Calculated properties

1. amorphous InGaZnO4 of low density (4.75 g/cm³), Ga atom (bonded to 4 O; to 5 O without the defect; 2.52 Å from the defect) at an O vacancy (charge +2; the missing O was bonded to 2 Ga and 2 Zn; nearest metals Ga at 1.7 Å, Zn at 2.1 Å, Ga at 2.5 Å, Zn at 2.7 Å and Ga at 3.1 Å): r2SCAN (remark: not checked against measurements; a learned potential made the glass; includes a lasting rearrangement of the glass; without the cell's charged background, about 0.2 eV higher per unit of positive charge; with the core hole its sign may differ) initial-state Ga 1s binding-energy shift (relative to its element's mean in the defect-free film) 0.19 eV, initial-state Ga 1s binding-energy shift (relative to the same atom without the defect) -0.02 eV
2. amorphous In-Ga oxide (In:Ga = 1:5), Ga atom (bonded to 4 O and 1 H; to 4 O without the defect; 1.81 Å from the defect) at an O vacancy holding two H (charge +2; as one H on metal and a hydroxyl; the missing O was bonded to 1 In and 2 Ga; nearest metals Ga at 1.8 Å, Ga at 1.9 Å, In at 2.3 Å, Ga at 3.1 Å and Ga at 3.3 Å): r2SCAN (remark: not checked against measurements; a learned potential made the glass; without the cell's charged background, about 0.2 eV higher per unit of positive charge; with the core hole its sign may differ) initial-state Ga 1s binding-energy shift (relative to its element's mean in the defect-free film) 0.42 eV, initial-state Ga 1s binding-energy shift (relative to the same atom without the defect) 0.65 eV
3. amorphous Ga-Zn-O with Ga:Zn = 5:1, Ga atom (bonded to 5 O; 3.19 Å from the defect) at an O vacancy with one H 2.4 Å away (charge -1; as H on metal; the missing O was bonded to 3 Ga; the metals nearest to the vacant site are Ga at 1.5 Å, Ga at 1.7 Å, Ga at 2.1 Å, Ga at 3.1 Å and Zn at 3.4 Å): r2SCAN (remark: not checked against measurements; a learned potential made the glass; metals trap two of the electrons; without the cell's charged background, about 0.2 eV higher per unit of positive charge; with the core hole its sign may differ) initial-state Ga 1s binding-energy shift (relative to its element's mean in the defect-free film) 0.11 eV, initial-state Ga 1s binding-energy shift (relative to the same atom without the defect) 0.03 eV
4. amorphous Ga$_{2}$O$_{3}$ (a-Ga$_{2}$O$_{3}$), Ga atom (bonded to 5 O; to 4 O without the defect; 3.89 Å from the defect) at an O vacancy (charge +2; the missing O was bonded to 3 Ga; nearest metals Ga at 2.4 Å, Ga at 2.7 Å, Ga at 2.8 Å, Ga at 3.0 Å and Ga at 3.0 Å): r2SCAN (remark: not checked against measurements; a learned potential made the glass; without the cell's charged background, about 0.2 eV higher per unit of positive charge; with the core hole its sign may differ) initial-state Ga 1s binding-energy shift (relative to its element's mean in the defect-free film) 0.06 eV, initial-state Ga 1s binding-energy shift (relative to the same atom without the defect) -0.05 eV
5. non-crystalline In–Ga–Zn oxide with [In]:[Ga]:[Zn] = 2:3:1, Ga atom (neighbours O at 1.83, 1.90, 1.90, 1.98 and 2.02 Å; nearest metal Ga at 2.77 Å; 2.55 Å from the defect) at interstitial H (charge +1; as a hydroxyl; nearest metals Ga at 2.5 Å, Ga at 2.6 Å, Ga at 2.6 Å, Zn at 2.7 Å and In at 2.8 Å): r2SCAN (remark: not checked against measurements; a learned potential made the glass; without the cell's charged background, about 0.2 eV higher per unit of positive charge; with the core hole its sign may differ) initial-state Ga 1s binding-energy shift (relative to its element's mean in the defect-free film) -0.23 eV, initial-state Ga 1s binding-energy shift (relative to the same atom without the defect) 0.39 eV
6. amorphous In-Ga-Zn oxide (In:Ga:Zn = 1:4:1), Ga atom (bonded to 4 O; 2.54 Å from the defect) at an O vacancy holding two H (charge +2; as one H on metal and a hydroxyl; the missing O was bonded to 3 Ga; nearest metals Ga at 1.5 Å, Zn at 2.9 Å, Ga at 3.0 Å, Ga at 3.0 Å and Ga at 3.0 Å): r2SCAN (remark: not checked against measurements; a learned potential made the glass; includes a lasting rearrangement of the glass; without the cell's charged background, about 0.2 eV higher per unit of positive charge; with the core hole its sign may differ) initial-state Ga 1s binding-energy shift (relative to its element's mean in the defect-free film) 0.38 eV, initial-state Ga 1s binding-energy shift (relative to the same atom without the defect) 0.39 eV
7. amorphous In-Ga-O with In:Ga = 1:1, Ga atom (bonded to 4 O; to 5 O without the defect; 2.47 Å from the defect) at an O vacancy holding one H (charge -1; as H on metal; the missing O was bonded to 2 In and 2 Ga; nearest metals Ga at 2.3 Å, In at 2.3 Å, Ga at 2.5 Å, In at 2.7 Å and Ga at 2.8 Å): r2SCAN (remark: not checked against measurements; a learned potential made the glass; it may ionize in a larger cell; metals trap two of the electrons, and in HSE06 such forms are almost never as stable as charge +1; without the cell's charged background, about 0.2 eV higher per unit of positive charge; with the core hole its sign may differ) initial-state Ga 1s binding-energy shift (relative to its element's mean in the defect-free film) 0.15 eV, initial-state Ga 1s binding-energy shift (relative to the same atom without the defect) 0.06 eV
8. amorphous In-Ga-O with In:Ga = 1:2, Ga atom (bonded to 5 O; 3.06 Å from the defect) at interstitial H (charge -1; as a hydroxyl; nearest metals Ga at 2.4 Å, Ga at 2.4 Å, Ga at 2.5 Å, In at 2.6 Å and Ga at 3.1 Å): r2SCAN (remark: not checked against measurements; a learned potential made the glass; metals trap two of the electrons, and in HSE06 such forms are almost never as stable as charge +1; includes a lasting rearrangement of the glass; without the cell's charged background, about 0.2 eV higher per unit of positive charge; with the core hole its sign may differ) initial-state Ga 1s binding-energy shift (relative to its element's mean in the defect-free film) -0.50 eV, initial-state Ga 1s binding-energy shift (relative to the same atom without the defect) -0.04 eV
9. amorphous Ga-Zn oxide (Ga:Zn = 1:2), Ga atom (bonded to 5 O; 2.47 Å from the defect) at interstitial H (charge +1; as a hydroxyl; nearest metals Ga at 2.5 Å, Zn at 2.6 Å, Zn at 2.7 Å, Ga at 2.8 Å and Zn at 3.0 Å): r2SCAN (remark: not checked against measurements; a learned potential made the glass; includes a lasting rearrangement of the glass; without the cell's charged background, about 0.2 eV higher per unit of positive charge; with the core hole its sign may differ) initial-state Ga 1s binding-energy shift (relative to its element's mean in the defect-free film) 0.35 eV, initial-state Ga 1s binding-energy shift (relative to the same atom without the defect) 0.15 eV
10. non-crystalline In–Ga–Zn oxide with [In]:[Ga]:[Zn] = 1:1:4, Ga atom (bonded to 5 O; 3.89 Å from the defect) at an O vacancy with one H 4.2 Å away (charge -1; as H on metal; the missing O was bonded to 1 In and 3 Zn; the metals nearest to the vacant site are Ga at 1.5 Å, In at 1.8 Å, Zn at 2.5 Å, Zn at 2.6 Å and Zn at 3.3 Å): r2SCAN (remark: not checked against measurements; a learned potential made the glass; metals trap two of the electrons, and in HSE06 such forms are almost never as stable as charge +1; without the cell's charged background, about 0.2 eV higher per unit of positive charge; with the core hole its sign may differ) initial-state Ga 1s binding-energy shift (relative to its element's mean in the defect-free film) -0.36 eV, initial-state Ga 1s binding-energy shift (relative to the same atom without the defect) -0.04 eV
11. amorphous Ga-Zn-O with Ga:Zn = 1:5, Ga atom (bonded to 4 O; 3.79 Å from the defect) at an O vacancy holding one H (charge +1; as H on metal; the missing O was bonded to 1 Ga and 3 Zn; nearest metals Ga at 1.7 Å, Zn at 2.0 Å, Zn at 2.3 Å, Zn at 2.4 Å and Zn at 3.4 Å): r2SCAN (remark: not checked against measurements; a learned potential made the glass; without the cell's charged background, about 0.2 eV higher per unit of positive charge; with the core hole its sign may differ) initial-state Ga 1s binding-energy shift (relative to its element's mean in the defect-free film) -0.04 eV, initial-state Ga 1s binding-energy shift (relative to the same atom without the defect) 0.04 eV